Calculated properties

Task: estimate the harmonic transition-state theory on optB88-vdW//rev-vdW-DF2 result for NH₂N* → NH₂* + N* on Mo(111) (remark: the same calculation in rev-vdW-DF2 missed its lab check on barriers; a lower minimum than the products' lies just after the saddle).
Answer: log10 of the backward rate constant in site⁻¹ s⁻¹ at 300 °C and unit coverages -7.7